At the r2SCAN+rVV10 level, a film of hexagonal La10Si8O3(10-10) on tetragonal Hf3Si2(100) shows a W_sep of 2.40 J/m2, a shortest film–substrate distance of 2.36 Å and a contact potential difference V_CPD of -0.451 eV.
According to r2SCAN+rVV10, Fm-3m NiSi2(110) on I-42d CdGeAs2(100) (remark: this method failed a lab check: work of separation) has a W_sep of 1.40 J/m2.
According to r2SCAN+rVV10, a film of hexagonal ZnS(10-10) [4H polytype] on orthorhombic Cu2CdGeS4(010) has a W_sep of 0.554 J/m2, a shortest film–substrate distance of 2.30 Å and an interfacial dipole energy of 0.259 eV.
At the r2SCAN+rVV10 level, a film of cubic ErNiSb(110) on orthorhombic BaCu2S2(100) shows a W_sep of 1.84 J/m2, a shortest film–substrate distance of 2.34 Å and an interfacial dipole energy of -0.768 eV.
At the r2SCAN+rVV10 level, Im-3m K(110) on P63/mmc InSe(0001) (remark: this method failed a lab check: work of separation) shows a W_sep of 0.882 J/m2.
According to r2SCAN+rVV10, a film of hexagonal Pr(0001) on orthorhombic Si2N2O(010) (remark: this method failed a lab check: work of separation) has a W_sep of 2.71 J/m2.
According to r2SCAN+rVV10, a film of monoclinic Ta2O5(110) on tetragonal SnO2(100), lattice match 3 has a W_sep of 1.04 J/m2, a shortest film–substrate distance of 2.00 Å and an interfacial dipole energy of -0.825 eV.
According to r2SCAN+rVV10, a film of face-centered cubic Al(111) on monoclinic MoO2(10-1), lattice match 2 has a W_sep of 2.80 J/m2, a shortest film–substrate distance of 1.84 Å and a contact potential difference V_CPD of -0.700 eV.